Computed values

Ge2HS4Br (P1, #1) / r2SCAN+D4 / computed band gap 3.07 eV
K2NaWF6 (Fm-3m) / HSE06 hybrid DFT / computed band gap 3.03 eV
RbCaYF6 (F-43m, #216) / r2SCAN meta-GGA / computed band gap 7.73 eV
CsAg2BS3 (Pmmn, #59) / HSE06 hybrid DFT / computed band gap 2.13 eV